Simulation summary

Task: estimate the LDA result for rhombohedral SnSi3 in R-3m, no. 166.
Answer: softest optical mode frequency at q = 0 (negative if unstable) -42.16 cm^-1

Q: What does PBE+D3(BJ) give for shcherbinaite (V2O5) (at 2 GPa)?
A: The softest optical mode frequency at q = 0 (negative if unstable) is 65.44 cm^-1, the average high-frequency dielectric constant is 5.902 and the n∞ (orientational average) is 2.429.
Experimentally, V2O5 (Pmmn) at ambient pressure has an electronic permittivity of 4 and a refractive index of 2.42.

Q: What does MACE-MPA-0 (machine-learned potential) give for tetragonal BaO2 in I4/mmm, no. 139 (on the lattice of SrO2)?
A: The softest optical mode frequency at q = 0 (negative if unstable) is 223.3 cm^-1.

Task: estimate the MACE-MPA-0+D3(BJ) (machine-learned potential) result for cubic BaTiO3 in Pm-3m.
Answer: softest optical mode frequency at q = 0 (negative if unstable) -199.8 cm^-1

Q: What does SevenNet-0+D3(BJ) (machine-learned potential) give for hexagonal InGaTe2 in P-6m2, no. 187?
A: The softest optical mode frequency at q = 0 (negative if unstable) is 12.31 cm^-1.

Task: estimate the MACE-MPA-0 (machine-learned potential) result for hexagonal GeMoCS in P-6m2, no. 187.
Answer: softest optical mode frequency at q = 0 (negative if unstable) -185.1 cm^-1

Task: estimate the PET-OMat-S+D3(BJ) (machine-learned potential) result for trigonal ZnGeN2 in P3m1, no. 156 (+2.25% biaxial strain in the (0001) plane, other dimensions held).
Answer: softest optical mode frequency at q = 0 (negative if unstable) 123.8 cm^-1

Q: What does PBE give for NaMgBO3 in C2/c (-0.5% uniaxial strain along [100])?
A: The softest optical mode frequency at q = 0 (negative if unstable) is 58.79 cm^-1, the average high-frequency dielectric constant is 2.707 and the n∞ (orientational average) is 1.645.

Q: What does SevenNet-0 (machine-learned potential) give for cubic CrRh3 in Pm-3m, no. 221?
A: The softest optical mode frequency at q = 0 (negative if unstable) is 116.5 cm^-1.

Task: estimate the MACE-MPA-0 (machine-learned potential) result for cubic Ca2OsH6 in Fm-3m, no. 225 (+2% biaxial strain in the (110) plane, other dimensions held).
Answer: softest optical mode frequency at q = 0 (negative if unstable) 134.1 cm^-1

Q: What does MACE-MPA-0 (machine-learned potential) give for Fe4SnSi3 in R3?
A: The softest optical mode frequency at q = 0 (negative if unstable) is 127.4 cm^-1.

Q: What does PBEsol give for cubic CaCl2 in Fm-3m, no. 225 (+2.25% shear strain between [110] and [001])?
A: The softest optical mode frequency at q = 0 (negative if unstable) is 151.1 cm^-1 and the average high-frequency dielectric constant is 3.223.

Task: estimate the MACE-MPA-0+D3(BJ) (machine-learned potential) result for orthorhombic SnTeO4 in Cmmm, no. 65.
Answer: softest optical mode frequency at q = 0 (negative if unstable) -113.2 cm^-1

Q: What does LDA give for alpha-AlH3 (-0.8% biaxial strain in the (0001) plane)?
A: The softest optical mode frequency at q = 0 (negative if unstable) is 272.5 cm^-1.

Task: estimate the rigid-ion Morse (force field) result for orthorhombic SnSiO4 in Cmmm, no. 65 (+1% biaxial strain in the (001) plane).
Answer: softest optical mode frequency at q = 0 (negative if unstable) -209.9 cm^-1

Q: What does PET-OMAD-S (machine-learned potential) give for orthorhombic Ba2AuSbS4 in Pmmm, no. 47?
A: The softest optical mode frequency at q = 0 (negative if unstable) is -90.88 cm^-1.

Q: What does PBE give for rhombohedral Li6MoO6 in R-3, no. 148?
A: The softest optical mode frequency at q = 0 (negative if unstable) is 161.6 cm^-1, the average high-frequency dielectric constant is 4.062, the n∞ (orientational average) is 2.015 and the extraordinary minus ordinary refractive index is 0.096.

Task: estimate the LDA result for tetragonal Fe2CoMn in P4/mmm, no. 123.
Answer: softest optical mode frequency at q = 0 (negative if unstable) 97.95 cm^-1

Task: estimate the PBE result for scheelite SrWO4 in I41/a, no. 88 (at 8 GPa).
Answer: softest optical mode frequency at q = 0 (negative if unstable) 69.43 cm^-1

Q: What does GFN1-xTB (tight binding) give for α-Ti (+0.5% biaxial strain in the (0001) plane)?
A: The softest optical mode frequency at q = 0 (negative if unstable) is 152.8 cm^-1.

Q: What does PET-OMAD-S (machine-learned potential) give for δ-YH2?
A: The softest optical mode frequency at q = 0 (negative if unstable) is 939.8 cm^-1.

Task: estimate the PET-OMAD-S+D3(BJ) (machine-learned potential) result for monoclinic CuInCl4 in P2/m, no. 10.
Answer: softest optical mode frequency at q = 0 (negative if unstable) -29.09 cm^-1

Task: estimate the revPBE result for 4H-SiC in P63mc.
Answer: softest optical mode frequency at q = 0 (negative if unstable) 193.6 cm^-1

Q: What does MACE-MPA-0 (machine-learned potential) give for cubic Fe2Co21B6 in Fm-3m, no. 225?
A: The softest optical mode frequency at q = 0 (negative if unstable) is 113.0 cm^-1.